{"formula": "orthorhombic SrS2O", "sg": "#41", "xc": "DFT-LDA", "remark": "doubtful: it includes the strain energy of another functional's geometry", "ΔE_mix vs. Aea2 SrS3 and Aea2 SrO3 [meV/atom]": 95.02}